Computed values

[HSE] As2In5Sb3 [Imm2, #44], (001) biaxial strain, ε = -3%: strain energy = 13.70 meV/atom, ⟨σ∥⟩ (tension positive) = -2.343 GPa